Simulation summary

Calculations on V_In–H complex near the a-HfO2/a-In2O3 interface (3.0 Å into the a-In2O3 from interface 1) with DFT (r2SCAN) (remark: one site in one model; a metastable level in HSE06; the glass itself may hold the carrier; includes a wider rearrangement of the stack; a broken-symmetry spin state; its depth differs with its charge; the same calculation in HSE06 missed its lab check) yield an ε(+4/+3) − E_VBM, a-In2O3 of 0.12 eV and an ε(+3/+2) − E_VBM, a-In2O3 of 0.29 eV.